DFT results

Compound	Space group	System	Method	Result
Ge1 Sb2 Se4	R3m	-	r2SCAN+rVV10	shear modulus 23 GPa; Young's modulus of elasticity 57 GPa
Ga2 O5 Zn2	R3m	substitutional N impurity at the O site (NO)	r2SCAN, against HSE06's band edges	donor transition level below the conduction band minimum 2.50 eV; ionisation energy of the defect's deepest level with respect to the closer band edge 0.83 eV; acceptor energy level E_A measured from the top of the valence band 2.17 eV; classical barrier for nonradiative carrier capture 0.59 eV; photon energy at the acceptor emission maximum 1.37 eV